Computed values

| Formula | Symmetry | Theory | Calculated Eg^dir [eV] |
|---|---|---|---|
| C26H16N4O4 | P-1 | r²SCAN+rVV10 | 1.71 |
| Tl3LaNp2S6 | C2/m | hybrid DFT (HSE06) | 2.29 |